DFT results

Formula & Space group & Case & Method & Average nearest-neighbor distance [angstrom] & Vertical distance between the film's topmost and bottommost nuclei [angstrom] & Minimum nearest-neighbour distance [angstrom] \\
\hline
Sn$_2$Se$_3$(0001) & #167 & film 9.7 angstroms in thickness & DFT (r2SCAN) & 2.743 & 8.452 & 2.694 \\